DFT results

Formula  System  Method  Remark  Result
transformation of H2O plus GeH2F(SiH3) into GeH2F(OH) plus SiH4 under aqueous conditions  un-ionized molecules at 1 M in pure water, without explicit solvation  PBE0-D3(BJ)/SMD//B3LYP-D4  checked against only a few measurements  ΔG at 25 °C -22.0 kJ mol⁻¹
O vacancy near the interface of orthorhombic Hf0.5Zr0.5O2(100) on amorphous SiO2  at a depth of 1.9 Å in amorphous SiO2 from interface 1  DFT (r2SCAN)  one site in one model; shallow levels aren't counted; the defect moves or rebonds away from this site; a nearby site is lower; a lower state of another sort isn't counted  thermodynamically stable charge state at EF = E_VBM of orthorhombic Hf0.5Zr0.5O2 2 e; favored charge state at EF = EC of orthorhombic Hf0.5Zr0.5O2 0.00 e
non-crystalline In–Ga–Zn oxide with [In]:[Ga]:[Zn] = 1:4:1  O atom (bonded to 1 In, 2 Ga and 1 Zn; 3.28 Å from the defect) at interstitial H (charge +1; as a hydroxyl; nearest metals Ga at 2.4 Å, Zn at 2.5 Å, Ga at 3.1 Å, Ga at 3.2 Å and Ga at 3.3 Å)  DFT (r2SCAN)  not checked against measurements; a learned potential made the glass; includes a lasting rearrangement of the glass; without the cell's charged background, about 0.2 eV higher per unit of positive charge; with the core hole its sign may differ  O 1s binding energy shift without final-state effects, relative to the O average in the defect-free film 0.41 eV; initial-state O 1s core-level shift (CLS) from the same atom's binding energy in the pristine structure 0.11 eV
amorphous In-Zn oxide (In:Zn = 1:5)  Zn atom (bonded to 4 O at 1.96 to 2.07 Å), defect-free, quenched sample 3  HSE06 on r2SCAN geometries  such values missed their lab check; a learned potential made the glass  electric quadrupole interaction constant C_Q(⁶⁷Zn) 27.1 MHz